Crystal	Symmetry	Method	Specific surface energy of the easiest face in its most favourable termination [J/m^2]	Work function of the most stable termination of the lowest-energy surface [eV]
HfNb6Mo2	C2/m	DFT-r2SCAN	2.05	3.45
Y2Zn2Te	P-6m2	DFT-r2SCAN	0.84	4.36